VW2, (001) film, about 13 Å thick ({110} on the underlying cubic axes), with Cr for the outermost W | PBEsol | workfunction: 4.46 eV
V2AlC MAX phase in P6_3/mmc, (10-10)-oriented surface, 7.6 Å film | PBE | workfunction: 4.01 eV
tetragonal IrCoCdSi in P4mm, (110)-oriented surface, 6.0 Å film | PBEsol | workfunction: 4.69 eV
NbW3Te6S2, 2D sheet | r²SCAN+rVV10 | workfunction: 5.08 eV
hexagonal PbGe2C in P-6m2, (11-20)-oriented surface, 7.9 Å film | LDA | workfunction: 4.21 eV
CoNi2Si6 in Immm, (100) surface, 5.7 Å film | r2SCAN | workfunction: 4.99 eV
orthorhombic Ni3Sb in Pmmn, (100)-oriented surface, 4.3 Å film | PBE | workfunction: 4.53 eV
TiH2, film, in (101) orientation,, about 8 Å thick, with O for the outermost H | revPBE | workfunction: 4.70 eV
BiSbSTe2, P_{Te} defect (next to 2 Bi and 1 Sb) in a sheet, 25% P | revPBE (remark: doubtful) | workfunction: 4.28 eV
monoclinic Fe2Ni3 in C2/m, (100)-oriented surface, 7.1 Å film | LDA | workfunction: 4.70 eV
beta-Sn in I4_1/amd, (110)-oriented surface, 6.2 Å film | LDA | workfunction: 4.37 eV [lab value: Sn (white tin, I41/amd): work function 4.4 eV]
tetragonal CuSnO2 in P4mm, 2D sheet, 2 layers | LDA (remark: doubtful) | workfunction: 5.41 eV
tetragonal LaMn2Si2 in I4/mmm, (101)-oriented surface, 11.1 Å film | LDA | workfunction: 4.78 eV
AlB2N2P in Imm2, (100) surface, 4.0 Å film | r2SCAN | workfunction: 4.64 eV
GeSb2Te4, Sb_{Te}^{0} defect (next to 3 Ge and 3 Sb) in a sheet, 28-atom cell | PBEsol (remark: doubtful) | workfunction: 5.13 eV
orthorhombic TiCu in Pnma, (100)-oriented surface, 7.8 Å film | PBE | workfunction: 3.57 eV
In2GaSe4 in P3m1, sheet, 2 layers | optB88-vdW (remark: doubtful) | workfunction: 4.54 eV
orthorhombic PtPdGeSi in Pmc2_1, (010)-oriented surface, 12.2 Å film | r²SCAN+SOC | workfunction: 4.28 eV
rhombohedral TiTaC2 in R-3m, (11-20)-oriented surface, 4.7 Å film | PBE | workfunction: 3.98 eV
TiNiGe in Pnma, (010) surface, 7.4 Å film | PBE | workfunction: 4.12 eV
TaNbN2 in Imm2, (100) surface, 8.7 Å film | optB88-vdW | workfunction: 5.04 eV
orthorhombic Ni2CuSn in Ama2, (100)-oriented surface, 6.4 Å film | PBE | workfunction: 4.67 eV
ullmannite NiSbS, (001)-oriented surface, 11.9 Å film | PBE | workfunction: 4.65 eV
Al2Cu, film, in (110) orientation,, about 8 Å thick | PBE | workfunction: 4.62 eV